Simulation summary

[BEEF-vdW] intermetallic HfZrIr4Zn2 (P4/mmm, no. 123), neutral iridium vacancy, supercell size: 32 atoms: DOS near E_F (about ±0.4 eV) = 0.282 states/eV per atom